Calculated properties

Crystal & Case & Functional & Remark & In 3d5/2 core ionization energy (relative to the vacuum level of the surface with no adsorbate, calibrated using one experimental peak) [eV] \\
\hline
bare InP(110) & In atom (in C2H6In; bonded to 2 C, and to P and In of the surface) of reacted InMe3 (split into C2H6In (on In and P) and CH3 (on P)), coverage 0.68 per nm² & PBEsol ΔSCF on r2SCAN+rVV10 geometries & its lab check passed, but had no case like this; its calibration, in a metal, may not carry over; other products may be lower & 448.48 \\
bare In0.5Ga0.5As(110) & surface In atom (bonded to 3 As, and to Cl of the adsorbate; 0.3 Å below the adsorbate-free surface's top heavy atom) beside reacted HCl (split into Cl (on In) and H (on As)), coverage 0.69 per nm² & HSE06 ΔSCF on r2SCAN+rVV10 geometries & its lab check passed, but had no case like this; the alloy is an ordered stand-in; its calibration, in a metal, may not carry over; other products may be lower & 448.79 \\
clean InAs(110) slab & surface In atom (bonded to 3 As, and to N of the adsorbate; 0.3 Å below the adsorbate-free surface's top heavy atom; one of 2 alike) beside the adsorbed product of the step N2H4 → NHNH2* + H* (N2H4 dissociates at a bond to H), coverage 0.64 per nm² & r2SCAN ΔSCF on r2SCAN+rVV10 geometries & its lab check passed, but had no case like this; its calibration, in a metal, may not carry over; the product may have lower forms & 448.97 \\
hydroxylated bixbyite In2O3(111), with 3.4 bridging OH per nm² & surface In atom (bonded to 5 O, and to N of the adsorbate; 1.7 Å below the adsorbate-free surface's top heavy atom; one of 3 alike) beside the adsorbed product of the step OH* + N2H4 → NHNH2* + H2O, coverage 0.56 per nm² & PBEsol ΔSCF on r2SCAN+rVV10 geometries & its calibration, in a metal, may not carry over; the product may have lower forms & 448.49 \\
hydroxylated m-HfO₂(1̄11) termination (per nm²: 2.3 terminal OH, 2.3 μ-OH, 2.3 H₂O) & In atom (in C2H6In; bonded to 2 C, and to 2 O of the surface) of the adsorbed product of the step O-H* + InMe3 → O-InMe2* + CH4, coverage 0.76 per nm² & r2SCAN ΔSCF on r2SCAN+rVV10 geometries & its lab check passed, but had no case like this; its calibration, in a metal, may not carry over; the product may have lower forms & 449.45 \\
Si0.5Ge0.5(100)-(2×1), with one H on each dimer atom & In atom (in C2H6In; bonded to 2 C, and to Si of the surface) of the adsorbed product of the step Si-H* + InMe3 → Si-InMe2* + CH4, coverage 0.82 per nm² & r2SCAN ΔSCF on r2SCAN+rVV10 geometries & its lab check passed, but had no case like this; one random arrangement of the alloy; its calibration, in a metal, may not carry over; the product may have lower forms & 449.15 \\
α-quartz SiO2(10-10) with 7.6 vicinal silanols per nm² & In atom (in C2H6In; bonded to 2 C, and to 2 O of the surface) of the adsorbed product of the step O-H* + InMe3 → O-InMe2* + CH4, coverage 0.76 per nm² & HSE06 ΔSCF on r2SCAN+rVV10 geometries & its lab check passed, but had no case like this; its calibration, in a metal, may not carry over; the product may have lower forms & 450.63 \\